{"formula": "Mg2Pd9Sn", "sg": "P4/mmm", "xc": "r²SCAN", "EFG Vzz (Mg) [×10²¹ V/m²]": 0.08, "magnesium electric field gradient (EFG) asymmetry parameter": 0.00, "magnitude of the Mg quadrupole coupling constant [MHz]": 0.366, "position of the highest-frequency peak in the magnesium NQR spectrum [MHz]": 0.110, "EFG Vzz (Sn) [×10²¹ V/m²]": -1.13, "tin electric field gradient (EFG) asymmetry parameter": 0.00}
{"formula": "Ag1 Se6 Sn3", "sg": "R3", "xc": "r2SCAN+rVV10", "EFG Vzz (Ag) [×10²¹ V/m²]": 15.7, "silver electric field gradient (EFG) asymmetry parameter": 0.00}
{"formula": "Al2 Ga1 Mg8", "sg": "Immm", "xc": "r²SCAN", "EFG Vzz (Ga) [×10²¹ V/m²]": -3.79, "gallium electric field gradient (EFG) asymmetry parameter": 0.79, "magnitude of the Ga quadrupole coupling constant [MHz]": 15.7, "position of the highest-frequency peak in the gallium NQR spectrum [MHz]": 8.62, "EFG Vzz (Al) [×10²¹ V/m²]": -0.51, "aluminum electric field gradient (EFG) asymmetry parameter": 0.81}
{"formula": "F6 Mn1 Rb2 Zn1", "sg": "Fm-3m", "xc": "r2SCAN+U", "EFG Vzz (Rb) [×10²¹ V/m²]": 0.00, "EFG Vzz (Zn) [×10²¹ V/m²]": 0.005, "zinc electric field gradient (EFG) asymmetry parameter": 0.00, "magnitude of the Zn quadrupole coupling constant [MHz]": 0.015, "position of the highest-frequency peak in the zinc NQR spectrum [MHz]": 0.005, "EFG Vzz (Mn) [×10²¹ V/m²]": 0.008}
{"formula": "Ac1 Mg1 N1 O1", "sg": "Pca2₁", "xc": "r²SCAN", "EFG Vzz (Mg) [×10²¹ V/m²]": -0.97, "magnesium electric field gradient (EFG) asymmetry parameter": 0.99, "magnitude of the Mg quadrupole coupling constant [MHz]": 4.65, "position of the highest-frequency peak in the magnesium NQR spectrum [MHz]": 1.23, "EFG Vzz (Ac) [×10²¹ V/m²]": -33.6, "actinium electric field gradient (EFG) asymmetry parameter": 0.33}
{"formula": "Cu2 O24 P6 V3 W1", "sg": "P1", "xc": "r2SCAN+U", "EFG Vzz (W) [×10²¹ V/m²]": 15.7, "tungsten electric field gradient (EFG) asymmetry parameter": 0.32}
{"formula": "RaLaBr4", "sg": "C2/c", "xc": "r2SCAN+rVV10", "EFG Vzz (Ra) [×10²¹ V/m²]": 13.6, "radium electric field gradient (EFG) asymmetry parameter": 0.41, "EFG Vzz (La) [×10²¹ V/m²]": -7.96, "lanthanum electric field gradient (EFG) asymmetry parameter": 0.06, "magnitude of the La quadrupole coupling constant [MHz]": 39.6, "position of the highest-frequency peak in the lanthanum NQR spectrum [MHz]": 8.49}
{"formula": "Mg1 O8 V4", "sg": "C2", "xc": "r2SCAN+U", "EFG Vzz (Mg) [×10²¹ V/m²]": 0.61, "magnesium electric field gradient (EFG) asymmetry parameter": 0.29, "magnitude of the Mg quadrupole coupling constant [MHz]": 2.95, "position of the highest-frequency peak in the magnesium NQR spectrum [MHz]": 0.871}
{"formula": "MgZr(PO4)2·4H2O", "sg": "P-1", "xc": "r²SCAN", "EFG Vzz (Zr) [×10²¹ V/m²]": -3.18, "zirconium electric field gradient (EFG) asymmetry parameter": 0.73, "magnitude of the Zr quadrupole coupling constant [MHz]": 13.5, "position of the highest-frequency peak in the zirconium NQR spectrum [MHz]": 3.74}
{"formula": "ScRuAl", "sg": "I4mm", "xc": "r²SCAN", "EFG Vzz (Sc) [×10²¹ V/m²]": -1.29, "scandium electric field gradient (EFG) asymmetry parameter": 0.00, "magnitude of the Sc quadrupole coupling constant [MHz]": 6.84, "position of the highest-frequency peak in the scandium NQR spectrum [MHz]": 1.47, "EFG Vzz (Ru) [×10²¹ V/m²]": -3.72, "ruthenium electric field gradient (EFG) asymmetry parameter": 0.00}
{"formula": "Ag1 Hg2 In1 Se4", "sg": "I-42m", "xc": "r2SCAN+rVV10", "EFG Vzz (Se) [×10²¹ V/m²]": -11.9, "selenium electric field gradient (EFG) asymmetry parameter": 0.46}
{"formula": "Au3 Ba4 Bi1", "sg": "I4/mmm", "xc": "r²SCAN", "EFG Vzz (Ba) [×10²¹ V/m²]": 3.68, "barium electric field gradient (EFG) asymmetry parameter": 0.30, "magnitude of the Ba quadrupole coupling constant [MHz]": 21.0, "position of the highest-frequency peak in the barium NQR spectrum [MHz]": 10.7, "EFG Vzz (Bi) [×10²¹ V/m²]": -2.78, "bismuth electric field gradient (EFG) asymmetry parameter": 0.00}
{"formula": "Mo1 Nb1 S3", "sg": "P2₁/m", "xc": "r²SCAN", "EFG Vzz (Nb) [×10²¹ V/m²]": -3.14, "niobium electric field gradient (EFG) asymmetry parameter": 0.27, "magnitude of the Nb quadrupole coupling constant [MHz]": 24.3, "position of the highest-frequency peak in the niobium NQR spectrum [MHz]": 4.02, "EFG Vzz (Mo) [×10²¹ V/m²]": -9.43, "molybdenum electric field gradient (EFG) asymmetry parameter": 0.14}
{"formula": "Mg2 Mn1 N4 V1", "sg": "Pmn2₁", "xc": "r²SCAN", "EFG Vzz (Mg) [×10²¹ V/m²]": 0.99, "magnesium electric field gradient (EFG) asymmetry parameter": 0.69, "magnitude of the Mg quadrupole coupling constant [MHz]": 4.74, "position of the highest-frequency peak in the magnesium NQR spectrum [MHz]": 1.32, "EFG Vzz (Mn) [×10²¹ V/m²]": 4.86, "manganese electric field gradient (EFG) asymmetry parameter": 0.65}
{"formula": "Cr1 Nb1 O6 Ra2", "sg": "Fm-3m", "xc": "r2SCAN+U", "EFG Vzz (Ra) [×10²¹ V/m²]": -0.029, "radium electric field gradient (EFG) asymmetry parameter": 0.00, "EFG Vzz (Cr) [×10²¹ V/m²]": 0.033, "chromium electric field gradient (EFG) asymmetry parameter": 0.00, "magnitude of the Cr quadrupole coupling constant [MHz]": 0.118, "position of the highest-frequency peak in the chromium NQR spectrum [MHz]": 0.059}
{"formula": "TlGeSbO6", "sg": "P-31c", "xc": "r²SCAN", "EFG Vzz (Tl) [×10²¹ V/m²]": -3.41, "thallium electric field gradient (EFG) asymmetry parameter": 0.00, "EFG Vzz (Ge) [×10²¹ V/m²]": 1.83, "germanium electric field gradient (EFG) asymmetry parameter": 0.00, "magnitude of the Ge quadrupole coupling constant [MHz]": 8.67, "position of the highest-frequency peak in the germanium NQR spectrum [MHz]": 1.45}
{"formula": "At1 Cl6 Se6 W1", "sg": "P-1", "xc": "r2SCAN+rVV10", "EFG Vzz (W) [×10²¹ V/m²]": 27.5, "tungsten electric field gradient (EFG) asymmetry parameter": 0.19, "EFG Vzz (At) [×10²¹ V/m²]": 318, "astatine electric field gradient (EFG) asymmetry parameter": 0.01}
{"formula": "Ca3 Ce1 Na2 Se6", "sg": "C2/m", "xc": "r2SCAN+rVV10", "EFG Vzz (Na) [×10²¹ V/m²]": 0.074, "sodium electric field gradient (EFG) asymmetry parameter": 0.11, "magnitude of the Na quadrupole coupling constant [MHz]": 0.187, "position of the highest-frequency peak in the sodium NQR spectrum [MHz]": 0.094, "EFG Vzz (Ce) [×10²¹ V/m²]": -2.79, "cerium electric field gradient (EFG) asymmetry parameter": 0.68}
{"formula": "O8 P2 Sr1 V1 Zn1", "sg": "P-1", "xc": "r2SCAN+U", "EFG Vzz (Sr) [×10²¹ V/m²]": -7.77, "strontium electric field gradient (EFG) asymmetry parameter": 0.66, "magnitude of the Sr quadrupole coupling constant [MHz]": 57.3, "position of the highest-frequency peak in the strontium NQR spectrum [MHz]": 9.20, "EFG Vzz (Zn) [×10²¹ V/m²]": -6.11, "zinc electric field gradient (EFG) asymmetry parameter": 0.35}
{"formula": "Au1 Se2 Y1", "sg": "Ima2", "xc": "r²SCAN", "EFG Vzz (Y) [×10²¹ V/m²]": 6.67, "yttrium electric field gradient (EFG) asymmetry parameter": 0.38}
{"formula": "Ag1 Ge2 Sr2", "sg": "C2/m", "xc": "r²SCAN", "EFG Vzz (Ag) [×10²¹ V/m²]": 16.7, "silver electric field gradient (EFG) asymmetry parameter": 0.21}
{"formula": "Cu2 Mg1 Y2", "sg": "Cmmm", "xc": "r²SCAN", "EFG Vzz (Cu) [×10²¹ V/m²]": 5.32, "copper electric field gradient (EFG) asymmetry parameter": 0.12, "magnitude of the Cu quadrupole coupling constant [MHz]": 28.3, "position of the highest-frequency peak in the copper NQR spectrum [MHz]": 14.2}
{"formula": "Ag2 Al1 Zn9", "sg": "P4/mmm", "xc": "r²SCAN", "EFG Vzz (Ag) [×10²¹ V/m²]": -0.68, "silver electric field gradient (EFG) asymmetry parameter": 0.00, "EFG Vzz (Al) [×10²¹ V/m²]": 0.13, "aluminum electric field gradient (EFG) asymmetry parameter": 0.00, "magnitude of the Al quadrupole coupling constant [MHz]": 0.466, "position of the highest-frequency peak in the aluminum NQR spectrum [MHz]": 0.140}
{"formula": "Ga3 Ti4 W1", "sg": "I4/mmm", "xc": "r²SCAN", "EFG Vzz (Ti) [×10²¹ V/m²]": -3.79, "titanium electric field gradient (EFG) asymmetry parameter": 0.64, "magnitude of the Ti quadrupole coupling constant [MHz]": 22.6, "position of the highest-frequency peak in the titanium NQR spectrum [MHz]": 4.64, "EFG Vzz (W) [×10²¹ V/m²]": 2.14, "tungsten electric field gradient (EFG) asymmetry parameter": 0.00}
{"formula": "Eu2(CN2)Cl2", "sg": "C2/m", "xc": "r²SCAN", "EFG Vzz (Eu) [×10²¹ V/m²]": 4.84, "europium electric field gradient (EFG) asymmetry parameter": 0.41, "magnitude of the Eu quadrupole coupling constant [MHz]": 106, "position of the highest-frequency peak in the europium NQR spectrum [MHz]": 30.8, "EFG Vzz (C) [×10²¹ V/m²]": -4.12, "carbon electric field gradient (EFG) asymmetry parameter": 0.04}
{"formula": "RbTlPuF6", "sg": "P-31c", "xc": "r2SCAN+U", "EFG Vzz (Rb) [×10²¹ V/m²]": 3.74, "rubidium electric field gradient (EFG) asymmetry parameter": 0.28, "magnitude of the Rb quadrupole coupling constant [MHz]": 12.1, "position of the highest-frequency peak in the rubidium NQR spectrum [MHz]": 6.11, "EFG Vzz (Tl) [×10²¹ V/m²]": 9.88, "thallium electric field gradient (EFG) asymmetry parameter": 0.16}
{"formula": "Ga9 Hf2 Y1", "sg": "P4/mmm", "xc": "r²SCAN", "EFG Vzz (Y) [×10²¹ V/m²]": 3.13, "yttrium electric field gradient (EFG) asymmetry parameter": 0.00, "EFG Vzz (Hf) [×10²¹ V/m²]": -4.90, "hafnium electric field gradient (EFG) asymmetry parameter": 0.00, "magnitude of the Hf quadrupole coupling constant [MHz]": 399, "position of the highest-frequency peak in the hafnium NQR spectrum [MHz]": 85.6}
{"formula": "Ni1 Si2 V2", "sg": "C2/m", "xc": "r²SCAN", "EFG Vzz (Ni) [×10²¹ V/m²]": 1.44, "nickel electric field gradient (EFG) asymmetry parameter": 0.85, "magnitude of the Ni quadrupole coupling constant [MHz]": 5.63, "position of the highest-frequency peak in the nickel NQR spectrum [MHz]": 3.14}
{"formula": "Cs3GaGe2O7", "sg": "C2/c", "xc": "r²SCAN", "EFG Vzz (Ga) [×10²¹ V/m²]": -0.47, "gallium electric field gradient (EFG) asymmetry parameter": 0.13, "magnitude of the Ga quadrupole coupling constant [MHz]": 1.95, "position of the highest-frequency peak in the gallium NQR spectrum [MHz]": 0.978, "EFG Vzz (Ge) [×10²¹ V/m²]": -9.20, "germanium electric field gradient (EFG) asymmetry parameter": 0.49}
{"formula": "Ge1 Se1 Te1", "sg": "Pmm2", "xc": "r2SCAN+rVV10", "EFG Vzz (Se) [×10²¹ V/m²]": -43.1, "selenium electric field gradient (EFG) asymmetry parameter": 0.29}
{"formula": "La9Sn3C2", "sg": "P-3m1", "xc": "r²SCAN", "EFG Vzz (C) [×10²¹ V/m²]": 0.10, "carbon electric field gradient (EFG) asymmetry parameter": 0.00}
{"formula": "Bi1 La1 Sn1", "sg": "Cmcm", "xc": "r2SCAN+rVV10", "EFG Vzz (La) [×10²¹ V/m²]": -3.13, "lanthanum electric field gradient (EFG) asymmetry parameter": 0.54, "magnitude of the La quadrupole coupling constant [MHz]": 15.6, "position of the highest-frequency peak in the lanthanum NQR spectrum [MHz]": 3.24, "EFG Vzz (Sn) [×10²¹ V/m²]": -17.4, "tin electric field gradient (EFG) asymmetry parameter": 0.42}